We ran DFT (PBEsol) on Ag substituting for Sr in SrCuAs (space group I41md) (1 in 10) and found that its density of electronic states g(E) within roughly 0.4 eV on either side of the Fermi level is 0.281 states/eV per atom.